Computed values

* Ba3Mn5O8 (P1): r2SCAN+U density ρ 5.15 g/cm³
* cubic perovskite BaLiF3: DFT-r2SCAN density ρ 5.29 g/cm³, energy above the convex hull of competing phases -18 meV per atom, atomisation energy per atom 5.05 eV/atom [observed: density = 5.237 g/cm³ (cubic, 293 K, X-ray density)]
* IrPb (P63/mmc): DFT-r2SCAN density ρ 15.78 g/cm³, energy above the convex hull of competing phases 192 meV per atom, atomisation energy per atom 4.78 eV/atom, density of states at the Fermi level 0.43 per eV per atom
* orthorhombic CrMnNaO4 (Imma, no. 74): r2SCAN+U density ρ 4.28 g/cm³
* A15 CoV3: DFT-r2SCAN density ρ 7.15 g/cm³, energy above the convex hull of competing phases -58 meV per atom, atomisation energy per atom 4.85 eV/atom, density of states at the Fermi level 0.50 per eV per atom
* monoclinic ordered Ta0.5Nb0.5ClF3 (C2, no. 5): r2SCAN+rVV10 density ρ 4.56 g/cm³, energy above the convex hull of competing phases 78 meV per atom, atomisation energy per atom 5.18 eV/atom
* orthorhombic InPtTh (Pnma, no. 62): DFT-r2SCAN density ρ 12.75 g/cm³, energy above the convex hull of competing phases 76 meV per atom, atomisation energy per atom 5.68 eV/atom, density of states at the Fermi level 0.68 per eV per atom
* Cs3NbPb2Sn3 (Cmcm): DFT-PBE density ρ 5.32 g/cm³, energy above the convex hull of competing phases 87 meV per atom, atomisation energy per atom 2.89 eV/atom, density of states at the Fermi level 0.51 per eV per atom